First-principles data

With DFT-PBEsol, we obtain for the band of the rock of NH2 bonded to Ge (one mode per cell) at the reacting site after the step NH3(g) → NH2* + H* (at the two atoms of one dimer (bare Ge and bare Ge)) on Si(001)-2×1 with adsorbed H on all spectator sites (computational cell 2.4 nm² in area) (remark: not checked against measurements; the product may have lower forms) an infrared intensity (per cell, field normal to the surface) of 0.0 km/mol. Calculations on the band of the torsion of OH bonded to Si (mixed with the Si-O stretch of OH bonded to Hf and Si; bend of OH bonded to Hf; one mode per cell) at the reacting site after the step O-HfCl3* + H2O → O-HfCl2(OH)* + HCl (earlier: HfCl4 binds at O-H and loses Cl as HCl) on SiO$_2$(101) (α-cristobalite, 4.9 single silanols/nm²) (computational cell 1.6 nm² in area) with r2SCAN+rVV10 (remark: not checked against measurements; the product may have lower forms) yield an infrared intensity (per cell, field normal to the surface) of 7.3 km/mol.